Simulation summary

With PET-OMat-S (machine-learned potential), we obtain for CoSb6Te2 in P-62m a formation enthalpy of 0.2 eV per atom.

Calculations on BaSrZr2O6 in Pmm2 with PBE yield a formation enthalpy of -3.4 eV per atom.

With PBEsol, we obtain for PbCaVO₄ in No. 107 a formation enthalpy of -2.3 eV per atom.

Calculations on GaAlO₃ in No. 148 with WC (remark: doubtful: it includes the strain energy of another functional's geometry) yield a formation enthalpy of -2.5 eV per atom.